crystal; symmetry; system; method; remark; result
HfSi; Pnma; 0.2 at.% excess Si; RPBE + dilute-defect thermodynamics; the same calculation in r2SCAN missed its lab check on diffusion in compounds; "E_a,eff(V_Hf, ∥b, 300 °C), formation + migration 3.73 eV; E_a,eff(V_Si, ∥b, 300 °C), formation + migration 4.28 eV; E_a = E_f + E_m for diffusion along [010] mediated by Hf antisite-vacancy pairs at 300 °C, effective value 11.73 eV; effective diffusion activation energy parallel to b at 300 °C, divacancy mechanism, including formation and migration terms 5.14 eV; apparent activation energy for b-axis diffusion at 300 °C, Si interstitial mechanism, formation plus migration 4.53 eV"
Hf2Si; #140; 0.2 at.% Hf-rich; r2SCAN + dilute-defect thermodynamics; this method missed its lab check on diffusion in compounds; effective activation energy for Hf-vacancy-mediated diffusion in the basal plane at 300 °C (formation + migration) 7.13 eV
HfSi2; #63; 0.2 at.% Hf-rich; PBEsol + dilute-defect thermodynamics; "the same calculation in r2SCAN missed its lab check on diffusion in compounds; a lower path may exist"; "E_a,eff(V_Hf, ∥b, 300 °C), formation + migration 8.97 eV; apparent activation energy for b-axis diffusion at 300 °C, Hf interstitial mechanism, formation plus migration 8.71 eV"